First-principles data

* AcPdGa [P$\bar{6}$m2, no. 187]: r2SCAN meta-GGA Fermi-level density of states g(E$_F$) in the presence of SOC 0.69 per eV per atom
* Cs$_8$Ag$_2$HgO [P$\bar{1}$, no. 2]: r2SCAN meta-GGA Fermi-level density of states g(E$_F$) in the presence of SOC 0.07 per eV per atom
* Y$_3$Pt$_2$Au [Cmmm, no. 65]: r2SCAN meta-GGA Fermi-level density of states g(E$_F$) in the presence of SOC 0.59 per eV per atom
* SrHfRh [P4/nmm, no. 129]: r2SCAN meta-GGA Fermi-level density of states g(E$_F$) in the presence of SOC 0.89 per eV per atom
* Hf$_4$SbAs$_2$P [P$\bar{6}$m2, no. 187]: r2SCAN meta-GGA Fermi-level density of states g(E$_F$) in the presence of SOC 0.23 per eV per atom
* Ba$_6$Te$_3$SI$_2$ [C2/m, no. 12]: r²SCAN+rVV10 Fermi-level density of states g(E$_F$) in the presence of SOC 0.36 per eV per atom
* ZnMo$_6$Te$_6$ [C2, no. 5]: r²SCAN+rVV10 Fermi-level density of states g(E$_F$) in the presence of SOC 0.06 per eV per atom
* HfNiSb [F$\bar{4}$3m, no. 216]: r2SCAN meta-GGA Fermi-level density of states g(E$_F$) in the presence of SOC 0.50 per eV per atom
* Mg4Sb2N [I4/mmm]: r2SCAN meta-GGA Fermi-level density of states g(E$_F$) in the presence of SOC 0.35 per eV per atom
* CaNbIr$_2$Al [I$\bar{4}$m2, no. 119]: r2SCAN meta-GGA Fermi-level density of states g(E$_F$) in the presence of SOC 0.64 per eV per atom, cohesion energy calculated with SO coupling 5.67 eV/atom
* MnPt$_2$Al$_8$ [Immm, no. 71]: r2SCAN meta-GGA Fermi-level density of states g(E$_F$) in the presence of SOC 0.30 per eV per atom, cohesion energy calculated with SO coupling 4.37 eV/atom
* La6Ir3In [P21/m]: r2SCAN meta-GGA Fermi-level density of states g(E$_F$) in the presence of SOC 0.64 per eV per atom